β-HfMo2O8 (C2/c), Bi substituting for Hf, 1 in 4 | r²SCAN | lattice parameter a 11.52 Å | b lattice parameter 7.966 Å | c-axis length 7.517 Å | average nearest-neighbor distance at the 8-coordinate dopant site 2.310 Å | ΔV_atom/V_atom 2.445 %
Al3Ga5As4Sb4 (Cm, no. 8), Hg at the Ga position (site 4 of 5), with 20% mercury | r²SCAN | lattice parameter a 27.95 Å | b lattice parameter 4.165 Å | c-axis length 7.242 Å | average nearest-neighbor distance at the 4-coordinate dopant site 2.734 Å | ΔV_atom/V_atom 1.590 %
Co5Ni4 (I4/mmm), Fe substituting for Co (next to 8 Co and 4 Ni), 1 in 15 | PBEsol | lattice parameter a 7.348 Å | c-axis length 3.471 Å | average nearest-neighbor distance at the 12-coordinate dopant site 2.451 Å | ΔV_atom/V_atom 0.315 %
sodium bisulfide (R3m, no. 160), Te at the S position, substitution level 1/12 | r²SCAN | lattice parameter a 4.488 Å | c-axis length 9.078 Å | average distance from the dopant site to its nearest neighbor 1.661 Å | ΔV_atom/V_atom 3.803 %
Al6AgNiRu2 (C2, no. 5) | r²SCAN | lattice parameter a 4.425 Å | b lattice parameter 14.15 Å | c-axis length 4.419 Å
Ti5Se4 (I4/m, no. 87), W at the Ti position (7-fold site), substitution level 1/15 | r²SCAN | lattice parameter a 9.670 Å | c-axis length 3.473 Å | average nearest-neighbor distance at the 7-coordinate dopant site 2.663 Å | ΔV_atom/V_atom -0.884 %
ZnRh4Ge2 (P4/mmm, no. 123), In at the Zn position, substitution level 1/4 | r²SCAN | lattice parameter a 4.169 Å | c-axis length 5.870 Å | average nearest-neighbor distance at the 8-coordinate dopant site 2.608 Å | ΔV_atom/V_atom 1.925 %
Ga2PdRhTi2 (P-6m2, no. 187) | r²SCAN | lattice parameter a 4.408 Å | c-axis length 5.264 Å